{"formula": "otherwise clean (110)-oriented GaAs surface", "case": "reaction CH3* + H* → CH4(g) (recombinative desorption) at two top atoms that face each other across a trough (Ga-CH3 and As-H), lateral cell area of 1.35 nm²", "xc": "transition-state theory on rev-vdW-DF2//r2SCAN+rVV10", "remark": "r2SCAN+rVV10 missed its lab check on barriers", "log10 of the rate constant of crossing the barrier in s⁻¹ (400 °C)": 4.9, "log10 of the rate constant of crossing the barrier in s⁻¹ (550 °C)": 6.3, "log10 of the rate constant of crossing the barrier in s⁻¹ (700 °C)": 7.2}